Calculated properties

rev-vdW-DF2 run on dissociation of adsorbed CHC to adsorbed C2 and H on Sc/Si-terminated ScSi(010) (unit cell with c < a < b) (remark: not checked against measurements) finished: energy change of the surface reaction, each species adsorbed on its own = -0.18 eV
rev-vdW-DF2 run on Ru(CH3CH(CH2)CH3)Cl3(ads) → Ru(CH3C(CH2)CH3)Cl3(ads) + H(ads) on RuAl(110) (Al/Ru-terminated) (remark: this method puts whole depositions too far uphill) finished: energy change of the surface reaction, each species adsorbed on its own = -0.17 eV
r2SCAN+rVV10//rev-vdW-DF2 run on surface reaction CH3C(O)CHCCCH(ads) + O(ads) → CH2C(O)CHCCCH(ads) + OH(ads) on Rh(100) (remark: not checked against measurements) finished: energy change of the surface reaction, each species adsorbed on its own = -0.26 eV
rev-vdW-DF2 run on CCCHCHCHCO(ads) → CHCHCHCC(ads) + CO(ads) on Ir(100) (remark: not checked against measurements) finished: energy change of the surface reaction, each species adsorbed on its own = -0.94 eV
rev-vdW-DF2 run on reaction ZrCp2Cl2* + H* → ZrCpCl2* + CpH* on Al-terminated D023-ZrAl3(110) (remark: this method puts whole depositions too far uphill) finished: energy change of the surface reaction, each species adsorbed on its own = -0.38 eV
RPBE//rev-vdW-DF2 run on the reaction Al(CH2CHCH2)(N(CH3)2)2* → Al(N(CH3)2)2* + CH2CHCH2* on Al-terminated Ni2Al3(10-11) (remark: this method puts whole depositions too far uphill) finished: energy change of the surface reaction, each species adsorbed on its own = -0.63 eV
rev-vdW-DF2 on r2SCAN+rVV10 geometries run on non-crystalline SiOCN with 11 atom % H (represented by Si40O40N18C10H14), reaction Si-C + HBr → Si-Br + H-C of one molecule with one Si-C bond, at one 1.98 Å bond picked for a low transition state and for a low product, with the attacked Si bonded to 2 O, 1 N and 1 C, and the leaving C to 2 H and 2 Si at angles of 97°, 109° and 140° to the bond (remark: the same calculation in r2SCAN+rVV10 missed its lab check on reaction energies; the glass is a bond-switching model) finished: E(product) − E(empty glass) − E(free molecule) = -2.18 eV
optB88-vdW//rev-vdW-DF2 run on reaction Cu(acac)* → Cu* + acac* on Al/Cu-terminated η2-CuAl(001) (axes b < c < a), acac: acetylacetonate (remark: this method puts whole depositions too far uphill) finished: energy change of the surface reaction, each species adsorbed on its own = 0.07 eV